Calculated properties

We ran r2SCAN+rVV10 on KTa₁₄Si₁₄N₃₅ (space group P6̄) and found that its volume is 12.1 A^3/atom.
When Y₃InAs₂Te₂ (space group R3̄m) is calculated with DFT (r2SCAN), the volume is 29.1 A^3/atom.
When Ga₂O₃ (space group R3̄m) is calculated with r2SCAN+rVV10, the magnetic moment per atom is 0.00 μB per atom.
When KZr₂O₃ (space group P6₃/mmc) is calculated with DFT (r2SCAN), the formation energy from the elements is -2.60 eV atom⁻¹.